Computed values

Within PET-MAD-S 1.6+D3(BJ) (machine-learned potential), rhombohedral AlH3 (#167) (1.5 GPa) is found to have a lowest optical phonon at the zone centre (negative if imaginary) of 300.2 cm⁻¹.